Q: What does DFT-r2SCAN give for the (110) surface of zircon-type LuPO4 (I41/amd) (7.2 Å film)?
A: The E_vac − E_CBM is 2.61 eV.

Task: estimate the DFT-PBEsol result for a sheet of HfZrS4 (C2/m) (1 layer).
Answer: ionization energy 6.63 eV

Q: What does MACE-MPA-0 (machine-learned potential) give for trigonal Ga3AlN2P2 (P3m1, #156)?
A: The formation enthalpy is -0.44 eV per atom.

Task: estimate the HSE06@PBE result for the rhombohedral ordered CsBr0.5Cl0.5 (11-20) surface (R-3m, #166) (5.0 Å thick).
Answer: E_vac − E_CBM 1.13 eV